First-principles data

- Zr$_2$Ir$_2$SbAs (P$\bar{4}$m2, no. 115): r2SCAN+rVV10 net spin moment 0.00 μ_B/atom
- Li4Zn7Sn3P10 (C2): r2SCAN+rVV10 net spin moment 0.00 μ_B/atom
- CaMgCu$_2$As$_2$ (Pnnm, no. 58): r2SCAN net spin moment 0.00 μ_B/atom
- CuHgSeCl (Pbam, no. 55): r2SCAN net spin moment 0.00 μ_B/atom
- lithium barium hydride (LiBaH$_3$) (Pm$\bar{3}$m, no. 221): rev-vdW-DF2 net spin moment 0.00 μ_B/atom
- HgNbO$_3$ (P$\bar{1}$, no. 2): r2SCAN+D4 net spin moment 0.00 μ_B/atom
- Cs2BrCl5 (R-3m): HSE06 net spin moment 0.00 μ_B/atom
- Ti$_2$AsN (P6$_3$/mmc, no. 194): r2SCAN net spin moment 0.00 μ_B/atom
- TiCu$_4$Au (F$\bar{4}$3m, no. 216): r2SCAN net spin moment 0.00 μ_B/atom
- Cs2Ti2O5 (C2/m): r2SCAN+rVV10 net spin moment 0.00 μ_B/atom
- Zn(OH)Cl (Pmn21): r2SCAN net spin moment 0.00 μ_B/atom
- Ba$_5$Sb$_2$Te$_4$F$_8$ (Fmm2, no. 42): rev-vdW-DF2 net spin moment 0.00 μ_B/atom
- α-PbO2-type germanium dioxide: r2SCAN net spin moment 0.00 μ_B/atom
- Na$_2$CaB$_2$O$_5$ (C2, no. 5): r2SCAN net spin moment 0.00 μ_B/atom
- Rh$_2$SiP$_2$ (P6$_3$/mmc, no. 194): r2SCAN net spin moment 0.00 μ_B/atom
- Cu$_2$PdWTe$_4$ (P$\bar{4}$2m, no. 111): r2SCAN net spin moment 0.00 μ_B/atom
- Ge$_3$Se$_2$Br$_2$ (P2$_1$, no. 4): r2SCAN+rVV10 net spin moment 0.00 μ_B/atom
- K$_2$Mg$_3$SiP$_4$ (C222, no. 21): HSE06 net spin moment 0.00 μ_B/atom
- YCo$_3$B$_2$ (P6/mmm, no. 191): r2SCAN net spin moment 0.00 μ_B/atom
- monoclinic silver dimolybdate: r2SCAN net spin moment 0.00 μ_B/atom
- CaSc$_3$Zn$_8$ (Pmmm, no. 47): r2SCAN+rVV10 net spin moment 0.00 μ_B/atom
- 1T-platinum disulfide: r2SCAN+rVV10 net spin moment 0.00 μ_B/atom
- Pd$_3$H$_4$ (Pm$\bar{3}$m, no. 221): r2SCAN net spin moment 0.00 μ_B/atom
- Rb$_3$NbTe$_4$ (Cmc2$_1$, no. 36): r2SCAN+rVV10 net spin moment 0.00 μ_B/atom